Calculated properties

| Crystal | Space group | System | Theory | Result |
|---|---|---|---|---|
| B3 C22 Rb2 | P-62m | - | DFT-r2SCAN | formation energy per atom -0.1 eV atom⁻¹ |
| Cl1 In1 O1 | Pmmn | Zn substitutional on In | derived from HSE06, and from the study of a defect (r²SCAN+rVV10, against HSE06's band edges, with one trapped carrier's self-interaction removed) | impurity acceptor level depth, measured from the closest band edge 1.41 eV |
| (10-12)-oriented N4 Ti5 surface | P-3m1 | - | DFT-r2SCAN | E<sub>vac</sub> − E<sub>F</sub> 3.0 eV |
| Ti3WAl2Si6 | Cm | - | DFT-r2SCAN | density 5.32 g cm⁻³; signed distance to the hull of all other phases (positive above) 60 meV per atom; cohesive energy 5.20 eV atom⁻¹; total DOS at the Fermi energy 0.25 per eV per atom |